DFT results

| Crystal | Space group | System | Theory | Result |
|---|---|---|---|---|
| Ag2CdGeO4 | P-3m1, trigonal | - | PBE+D3(BJ) | density of states within about 0.2 eV of the Fermi level 0.340 states/eV per atom |
| Pd2CuSn | P-6m2, hexagonal | with the lattice vectors of Au2CuSn | DFT-PBEsol | density of states within about 0.2 eV of the Fermi level 0.564 states/eV per atom; mean Fermi velocity 5.311 10⁵ m/s |
| AgCo | R-3m, rhombohedral | - | DFT-PBE | density of states within about 0.2 eV of the Fermi level 1.038 states/eV per atom; mean Fermi velocity 3.461 10⁵ m/s; spin polarisation near the Fermi level -71.67 %; largest spin moment on one atom 1.764 μB |
| NaMoO3 | R-3c, rhombohedral | +1% biaxial strain parallel to (0001) | DFT (LDA) | density of states within about 0.2 eV of the Fermi level 0.214 states/eV per atom; energy relative to the unstrained cell 1.797 meV/atom; mean in-plane stress, positive in tension 2.542 GPa |